Compound, Space group, Functional, Result
sodium iridium hydride Na3IrH6, Pnma, r2SCAN, ratio of bulk modulus to shear modulus 1.68; longitudinal acoustic velocity 3.84 km s⁻¹; transverse elastic wave velocity vt 2.21 km s⁻¹; average sound speed v_avg 2.46 km s⁻¹; Debye temperature TD 324 K; theoretical minimum κL 0.90 W m-1 K-1
intermetallic Zr6WRh5, Immm, r2SCAN, σ_abs/V for a small spherical nanoparticle in water at λ = 400–700 nm 14 μm²/μm³; σ_abs/V for a small spherical nanoparticle in water at λ = 700–1350 nm 5.1 μm²/μm³